DFT results

Q: What does RPBE-D3//r²SCAN+rVV10 give for GaEt3 adsorbed on AlN(0001), with NH2 on three in four of the top Al atoms and NH3 on the rest (coverage 1.00 per nm², intact) (remark: not checked against measurements; the slab has an unscreened polarization field)?
A: The adsorption energy E_ads (negative = exothermic) is -0.86 eV.